ordered Si0.5Ge0.5 in Imm2, #44, +0.8% [100] uniaxial strain
functional: PBEsol
remark: doubtful: the gap is so narrow that the bands may be inverted
conduction-band effective mass: 0.27 m_e

Cs2PbSnI6 in P4/m, -3.6% biaxial strain in the (001) plane, other dimensions held
functional: PBE
conduction-band effective mass: 0.11 m_e

BeZnS2 in P3m1, #156
functional: GLLB-SC
remark: doubtful
conduction-band effective mass: 0.27 m_e

cubic BaTiO3 in Pm-3m, #221
functional: LDA
conduction-band effective mass: 0.55 m_e
lab value: BaTiO3 (P4mm): electron mass = 6.5 m_e (n-type)

KBiZr2O6 in P4/mmm, #123
functional: r2SCAN
conduction-band effective mass: 0.47 m_e

Ge2SnN4 in Cc, #9
functional: PBEsol
conduction-band effective mass: 0.15 m_e

ordered Ba0.5Ca0.5HfO3 in P4/mmm, #123, at the lattice parameters of BaPbHf2O6
functional: MS2
conduction-band effective mass: 0.48 m_e

ordered Ga1.5Al0.5BN3 in Cm, #8
functional: r2SCAN
conduction-band effective mass: 0.37 m_e